[PBEsol ΔSCF on r2SCAN+rVV10 geometries] bare, unpassivated (001) surface of the monoclinic polymorph of HfO2, surface Hf atom (bonded to 6 O; 0.8 Å below the adsorbate-free surface's top heavy atom) beside intact adsorbed H2O2, coverage 0.95 per nm² (remark: its lab check passed, but had no case like this; the surface is metastable, as it has a lower form; its calibration, in a metal, may not carry over; at best metastable, as a reacted form is lower; a bond of the surface opens; less sure for a transition metal in a compound): Hf 4f7/2 BE (vs. E_vac of the adsorbate-free surface, one-point calibration to experiment) = 21.69 eV